- the reaction Ir(cyclo[CH2CHCHCHCHCH])(MeCp)* → Ir(MeCp)* + cyclo[CH2CHCHCHCHCH]* on Ir(211): r2SCAN+rVV10//rev-vdW-DF2 (remark: the same calculation in rev-vdW-DF2 missed its lab check; a pose with a barely broken bond is lower; an earlier saddle may be higher; the top lies below the separated reactants or products) activation energy from the adsorbed reactant -0.07 eV
- hydroxylated monoclinic ZrO₂(1̄11) surface (4.5 bridging OH/nm²), surface Zr atom (bonded to 6 O, and to N of the adsorbate; 1.2 Å below the adsorbate-free surface's top heavy atom) beside intact adsorbed SiMe3(NHSiMe3), coverage 0.75 per nm²: PBEsol ΔSCF on r2SCAN+rVV10 geometries (remark: its lab check passed, but had no case like this; its calibration, in a metal, may not carry over; a bond of the surface opens; less sure for a transition metal in a compound) Zr 3d5/2 BE (vs. E_vac of the adsorbate-free surface, one-point calibration to experiment) 186.00 eV
- reaction MoO₂F₂(g) + e⁻ → MoOF₂(g) + O⁻(g): ωB97M-V//ωB97X-D3(BJ) (remark: not checked against measurements; unsure, as CCSD(T) disagrees) minimum energy thermochemically required for the reaction at 0 K 4.60 eV
- wurtzite ZnO alloyed with Li and Al at 16.7% and 16.7% of the cation sites, respectively, stress-free, one quasi-random Zn32Li8Al8O48 cell: r2SCAN+rVV10 (remark: not checked against measurements) lattice parameter a 3.183 Å, c lattice parameter 5.083 Å
- H-transfer step from adsorbed BH₂F to the Rh(211) surface, BH₂F* → BHF* + H*: RPBE//rev-vdW-DF2 (remark: further bonds break past the saddle; the top lies below the separated reactants or products) activation energy from the adsorbed reactant 0.03 eV, transition-state energy referenced to the vapor-phase reactant -1.52 eV
- antiparallel bilayer of boron phosphide on MoS2 midway between AbA Ba and AbA Cb stacking, sites lettered from the bottom, anions in capitals, strained to a common lattice: optB86b-vdW (remark: not checked against measurements; sensitive to the choice of valence shells) energy relative to AbA Ba stacking -5.44 meV per unit cell, interlayer separation measured between the facing planes of atoms 3.411 Å
- clean (0001) surface of ruthenium, full inhibitor layer of N,N-dimethylaniline (bound by PhNMe2 → C8H10N* + ½ H2), 1.57 nm² cell, 1.9 molecules per nm²: r2SCAN+rVV10 maximum gap diameter in the layer after loss of its most weakly bound molecule 6.9 Å, fractional surface coverage by the molecules' van der Waals spheres 0.90, D_max of the openings in the layer 1.9 Å, mean h_top of the molecules, measured from the surface 4.2 Å
- gas-phase electron-impact dissociative ionization e + Re(O)H → ReO⁺ + H + 2e: PBE0-D3(BJ)//ωB97X-D3(BJ) (remark: not checked against measurements; a ground state's spin is unsure) minimum energy thermochemically required for the reaction at 0 K 11.59 eV